Simulation summary

Q: What does DFT-r2SCAN give for a 180° wall with an (010) wall plane in the polar o-phase (Pca2_1) of ZrO2 (with the tetragonal pattern reversed and the polar layers shifted by half a cell, strained across the polar axis by 0% along a and +3% along b) (remark: not checked against measurements; the cell's two walls may interact)?
A: The wall energy is 217.6 mJ/m².